First-principles data

With harmonic transition-state theory on rev-vdW-DF2, we obtain for the CHCCHO* fragmentation step giving HCO* + CHC* on an Co(0001) slab (remark: this method missed its lab check on barriers) a log10 k_fwd (s⁻¹) at 200 °C of 5.0, a log10 k_fwd (s⁻¹) at 300 °C of 6.5, a log10 k_fwd (s⁻¹) at 400 °C of 7.5, a log10 of the reverse rate constant in s⁻¹ at 300 °C, per site at unit coverages of 8.8 and a common logarithm of the reaction probability per molecule striking the surface from the gas at 300 °C of 0.0.

Calculations on the gas-phase reaction Ti(OMe)3(OSiMe3) → Ti(OMe)3 + OSiMe3 with a collision-limit estimate on PBE0-D3(BJ) (remark: not checked against measurements) yield an upper-bound log10 k(p→∞) at 200 °C, with k in s⁻¹ of -29.0, an upper-bound log10 k(p→∞) at 300 °C, with k in s⁻¹ of -20.2 and an upper-bound log10 k(p→∞) at 400 °C, with k in s⁻¹ of -14.1.

With r²SCAN+rVV10, we obtain for a freestanding (100)-oriented ZrO2 thin film 6 cation layers thick, cut from the ferroelectric orthorhombic Pca2_1 phase (polar axis c, with 3 H2O taken up on each face per 26 Å² cell) (remark: not checked against measurements; some molecules are loosely bound and turn easily; sensitive to the arrangement of H; the k-mesh can miss a band edge) an ionization potential (IP) at the face with the higher vacuum level of 6.70 eV, an E_vac − E_VBM at the surface with the lower E_vac of 6.66 eV, a higher-vacuum-level-side electron affinity of 2.14 eV, an electron affinity of the surface with the lower vacuum level of 2.10 eV and a calculated energy gap (counting any surface states) of 4.56 eV.

With LAK on r²SCAN geometries, we obtain for an O atom (bonded to 2 In and 1 Ga; to 3 In and 1 Ga without the defect; 3.09 Å from the defect) at interstitial H (charge -1; as a hydroxyl; nearest metals Zn at 2.6 Å, Ga at 2.6 Å, In at 2.8 Å, Ga at 2.9 Å and Zn at 3.3 Å) in a-In–Ga–Zn–O with cation ratio In:Ga:Zn = 3:2:1 (remark: such values missed their lab check; a learned potential made the glass; metals trap two of the electrons, and in HSE06 such forms are almost never as stable as charge +1; includes a lasting rearrangement of the glass) a ¹⁷O QCC (C_Q) of 3.20 MHz.

Calculations on the elementary step MoOBr* + * → MoBr* + O* on Mo(321) with harmonic transition-state theory on r²SCAN+rVV10//rev-vdW-DF2 (remark: the same calculation in rev-vdW-DF2 missed its lab check on barriers; the barrier may be far too high, as the path may not begin at the reactant's lowest pose) yield a log10 k_fwd (s⁻¹) at 200 °C of 6.2, a log10 k_fwd (s⁻¹) at 300 °C of 7.4, a log10 k_fwd (s⁻¹) at 400 °C of 8.2 and a log10 of the reverse rate constant in s⁻¹ at 300 °C, per site at unit coverages of 5.7.

With DFT-r2SCAN, we obtain for an O atom (bonded to 1 In and 2 Ga; 3.15 Å from the defect) at an O vacancy holding two H (charge +2; as one H on metal and a hydroxyl; the missing O was bonded to 2 In and 1 Ga; nearest metals Ga at 1.9 Å, In at 2.1 Å, In at 2.2 Å, Ga at 3.2 Å and Ga at 3.2 Å) in a-In–Ga–Zn–O with cation ratio In:Ga:Zn = 1:3:2 (remark: not checked against measurements; a learned potential made the glass; without the cell's charged background, about 0.2 eV higher per unit of positive charge; with the core hole its sign may differ) an initial-state O 1s binding energy relative to the average for oxygen in the defect-free film of 0.58 eV and an initial-state ΔBE(O 1s) vs. the same atom without the defect of 0.19 eV.

With DFT-PBEsol, we obtain for wz-AlN:Ca,Si with 16.7% Ca and 16.7% Si as percentages of all cation sites ((0001) film at -1% biaxial strain, one quasi-random Al32Ca8Si8N48 cell) (remark: not checked against measurements) an a lattice parameter of 3.156 Å and a unit-cell dimension along the c axis of 5.116 Å.

Calculations on an In atom (bonded to 6 O; to 5 O without the defect; 2.53 Å from the defect) at interstitial H (charge -1; as a hydroxyl; nearest metals In at 2.4 Å, Ga at 2.5 Å, In at 2.5 Å, In at 2.7 Å and Ga at 3.0 Å) in amorphous ternary oxide containing indium and gallium in a mole ratio of 1 to 1 with LAK on r²SCAN geometries (remark: such values missed their lab check, which had only other elements; a learned potential made the glass; metals trap two of the electrons, and in HSE06 such forms are almost never as stable as charge +1; includes a lasting rearrangement of the glass) yield a C_Q(¹¹⁵In) of 150 MHz.

With r²SCAN ΔSCF on r²SCAN+rVV10 geometries, we obtain for a surface Co atom (bonded to 7 Si, and to N of the adsorbate; 0.5 Å below the adsorbate-free surface's top heavy atom) beside intact adsorbed NH2 on clean Si-Co-Si trilayer-terminated CoSi2(111) (coverage 0.91 per nm²) (remark: its lab check passed, but had no case like this) a binding energy offset of the cobalt 2p3/2 photoemission peak from the substrate's own peak of -0.20 eV, a ΔBE_initial(Co 2p3/2) vs. substrate peak of 0.00 eV and a relaxation contribution to the Co 2p3/2 chemical shift with respect to the substrate peak of -0.20 eV.

Calculations on wz-GaN:Ca,Ta with 16.7% Ca and 8.33% Ta as percentages of all cation sites (stress-free, one quasi-random Ga36Ca8Ta4N48 cell) with DFT (LDA) (remark: the same calculation in r2SCAN+rVV10 missed its lab check) yield an in-plane optical dielectric constant (perpendicular to c) of 6.20 and an out-of-plane optical dielectric constant (parallel to c) of 6.32.

Calculations on Ge_i in amorphous Al2O3 (charge +2, mean over cells) with DD-PBE0 on r²SCAN geometries (remark: not checked against measurements; a learned potential made the glass; a lower path may be missing; a saddle is unconfirmed) yield an activation barrier for moving 10 Å from the ground-state site of 3.56 eV.

With LAK on r²SCAN geometries, we obtain for 4H-SiC (P63mc) with Bi on 2.78% of the Si sites (1.3×10²¹ cm⁻³) (periodic array of neutral dopants, site beside 4 C (quasi-cubic), at the undoped r2SCAN lattice, site symmetry 3m, no spin-orbit coupling) (remark: not checked against measurements; another form is close in energy, and other methods may prefer it; its carriers are neither clearly free nor bound) a shift of the lowest split CBM level upon doping of -0.339 eV, a spectral weight of the lowest sublevel of the split CBM of 41 %, an energy shift on doping of the second-lowest component of the split conduction band minimum of -0.012 eV, a spectral weight of the second-lowest level of the split conduction band edge of 48 %, an energy change from undoped to doped crystal for the third-lowest sublevel of the conduction band minimum of 0.477 eV and a spectral weight of the third-lowest level into which the conduction band edge splits of 7 %.